First-principles data

* AlSiCN (R3m): r²SCAN ΔE$_f$ -0.93 eV per atom